Within OFR2, Mg₃La₃Pt₂Pd (P6̄2m) (remark: doubtful: it includes the strain energy of another functional's geometry) is found to have a formation energy of -0.83 eV per atom. KBiTe₂(112̄0) (R3̄m) (4.5 Å film) was studied in TM, where its electron affinity equals 2.76 eV. Within HSE12, ordered Sn₀.₈Ge₀.₂Te(100) (I4) (14.7 Å film) is found to have a calculated smallest direct gap of 0.977 eV. Within r2SCAN, neutral hafnium on the tantalum site (site 2 of 5) in HfTa₇C₈ (P2/m) (32-atom cell) is found to have a density of states within about 0.4 eV of the Fermi level of 0.284 states/eV per atom.